Calculated properties

At the DFT-r2SCAN level, TaCrIr<sub>2</sub> (space group P4/mmm, #123) shows a plasma frequency of 4.11 eV, a rms Fermi velocity of 5.47 ×10⁵ m/s, a resistivity times mean free path of 17.5 ×10⁻¹⁶ Ω m², a lowest plasma frequency of 3.54 eV, a highest plasma frequency of 5.05 eV and a resistivity times mean free path along best axis of 12.2 ×10⁻¹⁶ Ω m². At the DFT-r2SCAN level, ErNi2B2C (space group I4/mmm) shows a reflectance (450 nm) of 51 %, a reflectance (550 nm) of 49 %, a reflectance (633 nm) of 53 % and a reflectance (650 nm) of 53 %. At the DFT-r2SCAN level, the 121Sb Mössbauer spectrum of BaNi<sub>4</sub>Sb<sub>12</sub> (space group Im-3, #204) shows an isomer shift against InSb (Sb) of -1.62 mm/s, a quadrupole coupling (Sb) of 3.86 mm/s, a field gradient Vzz (Sb) of -8.81 ×10²¹ V/m² and a field gradient's asymmetry (Sb) of 0.48. According to DFT-r2SCAN, Sr<sub>2</sub>Ir<sub>3</sub>AuGe<sub>4</sub> (space group P-4m2, #115) has a colour CIELAB (L*) of 78, a colour CIELAB (a*) of 1, a colour CIELAB (b*) of 9 and a colour CIELAB (C*) of 9. According to r²SCAN+rVV10, Hf<sub>4</sub>BTe<sub>5</sub> (space group C2/m, #12) has a permittivity at 633 nm (ε1) of 6.1 and a permittivity at 633 nm (ε2) of 9.1. According to DFT-r2SCAN, DyWO<sub>4</sub>Cl (space group C2/m, #12) has an electron density of states mass of 1.4 m_e, an effective density of conduction states at 300 K of 4e+19 per cm³, a distance to the next conduction band of 0.45 eV, a hole mass of 1.7 m_e, a hole density of states mass of 9.7 m_e and an effective density of valence states at 300 K of 7.6e+20 per cm³. At the r²SCAN+U level, Cr<sub>2</sub>ZrSbO<sub>8</sub> (space group Cmmm, #65) shows a plasma frequency of 1.29 eV, a rms Fermi velocity of 1.52 ×10⁵ m/s, a resistivity times mean free path of 48.6 ×10⁻¹⁶ Ω m², a lowest plasma frequency of 0.99 eV, a highest plasma frequency of 1.50 eV and a resistivity times mean free path along best axis of 36.2 ×10⁻¹⁶ Ω m². At the DFT-r2SCAN level, ScPt<sub>2</sub>In (space group P4/mmm, #123) shows a mean Bader basin volume (Sc) of 9.9 Å³, a mean Bader basin volume (Pt) of 22.6 Å³ and a mean Bader basin volume (In) of 15.6 Å³.